DFT results

ionization of [InCl3(H2O)3] in water to its conjugate base [InCl3(OH)(H2O)2]⁻ and H⁺ by ωB97M-V/SMD//B3LYP-D4 with 12 explicit outer waters (remark: this method missed its lab check; the method's mean absolute error on like measurements is 1.6 log units) → pKa (25 °C) 4.5, ΔG°_rxn(25 °C) 25.4 kJ mol⁻¹
acid dissociation [WO2Cl(OH)2(H2O)]⁻ ⇌ [WO2Cl(OH)3]²⁻ + H⁺ in aqueous solution by LC-ωPBE-D3(BJ)/SMD//B3LYP-D4 with no outer waters and a literature proton hydration energy (remark: the same calculation in ωB97M-V/SMD missed its lab check; the method's mean absolute error on like measurements is 4.1 log units) → pKa (25 °C) 12.2
aqueous-phase conversion of [NbO(OH)2(H2O)3]⁺ to [NbO(OH)3(H2O)2] with release of H⁺ by ωB97M-V/C-PCM//B3LYP-D4 with no outer waters and a literature proton hydration energy (remark: the same calculation in ωB97M-V/SMD missed its lab check) → pKa (25 °C) -4.2
the aqueous equilibrium [Ir(OH)3(H2O)3] ⇌ [Ir(OH)4(H2O)2]⁻ + H⁺ by ωB97M-V/C-PCM//B3LYP-D4 with no outer waters and a literature proton hydration energy (remark: the same calculation in ωB97M-V/SMD missed its lab check) → pKa (25 °C) 12.2